trigonal Ge₂SSe (P3m1, trigonal), V_{Ge}⁰ center (site 5 of 6), 48-atom cell, from the pure elements by r2SCAN (remark: doubtful: it includes the strain energy of another functional's geometry) -> defect formation energy -0.45 eV